At the rev-vdW-DF2//r²SCAN+rVV10 level, the reaction In (adatom) + Si (top layer) → In (top layer) + Si (adatom) (an adatom's exchange into the top layer) on clean Si(001) 2×1 (slab model with a 2.36 nm² lateral cell) (remark: not checked against measurements; its electronic state is in doubt) shows a reaction energy of 1.02 eV.

According to rev-vdW-DF2//r²SCAN+rVV10, the reaction Al(N2H4)2* + 3 F* → Al vacancy + AlF3(N2H4)2(g) at a top Al atom (originally bonded to 5 F) on α-AlF3(01-12) at its fivefold site (1.92 nm² cell) (remark: not checked against measurements; a state may be metastable) has a desorption energy of the etch product of 5.05 eV.

At the ωB97M-V/SMD//B3LYP-D4 level, the aqueous cleavage of the Ge-N bond of GeF3-NH2 (a cluster model of the oxidised surface of a nitride of Ge) by HCl (3 further explicit waters, etchant at 1 mol/L, its parts already together, associative path) (remark: this method missed its lab check) shows a gas-phase electronic part of the Gibbs energy barrier at 25 °C of 108.0 kJ/mol, a continuum solvation part of the Gibbs energy barrier at 25 °C of -15.0 kJ/mol, a zero-point part of the Gibbs energy barrier at 25 °C of -7.8 kJ/mol, a thermal enthalpy part of the Gibbs energy barrier at 25 °C of -1.3 kJ/mol and an entropic (-TΔS) part of the Gibbs energy barrier at 25 °C of 1.9 kJ/mol.

At the RPBE on r²SCAN geometries level, Y dissolved in Ru$_2$Al$_3$ in I4/mmm, #139 (chemical potentials bounded by the elemental phases or spontaneous vacancy formation, competing compounds not considered) (remark: the same calculation in r2SCAN missed its lab check; this route is in doubt) shows an equilibrium activation energy of diffusion by Ru vacancies, from its most stable site (Ru-rich) of 6.88 eV, an equilibrium activation energy of diffusion by Al vacancies, from its most stable site (Ru-rich) of 3.01 eV, an equilibrium activation energy of diffusion by Ru vacancies, from its most stable site (Al-rich) of 2.89 eV and an equilibrium activation energy of diffusion by Al vacancies, from its most stable site (Al-rich) of 4.63 eV.

At the HISS level, S replacing O near the interface of amorphous HfO$_2$ on a single WS$_2$ layer (3.0 Å into the amorphous HfO2 from interface 1, at a site bonded to 3 Hf, Fermi level at the VBM of monolayer WS2, against orthorhombic S8 and O2 molecules) (remark: one site in one model; includes a wider rearrangement of the stack; not converged with the cell's size; not checked against measurements) shows a formation energy (charge +4) of 0.23 eV, a formation energy (charge +3) of 2.19 eV and a formation energy (charge +2) of 2.35 eV.

According to r2SCAN, substitutional C on the O site paired with substitutional Y on the Zr site in m-ZrO$_2$ (q = -1, 4-coordinate O site, point group C1) has a bond length C-O (at the defect) of 1.556 Å and a net spin moment of 0 μB.

According to RPBE//rev-vdW-DF2, the reaction Ru(chd)(CO)3* → Ru(chd)(CO)2* + CO* on Ru(10-15) precovered with 1.2 chd per nm² (1.69 nm² cell, chd: 1,3-cyclohexadiene) (remark: an adsorbed state may be short-lived) has an activation barrier from the adsorbed reactant of 0.40 eV.

According to TASK on r²SCAN geometries, Cd-substituted InSb (F-43m, 6.25% Cd occupancy on the In site, 9.0×10²⁰ cm⁻³) (periodic dopant array, charge state q = 0, cell fixed to the undoped r2SCAN+rVV10 lattice, no SOC) (remark: the same calculation in HSE06 missed its lab check) has a rise of the absorption edge of 0.638 eV, an optical effective mass of the holes of 0.389 m_e and a unscreened plasma energy of 1.79 eV.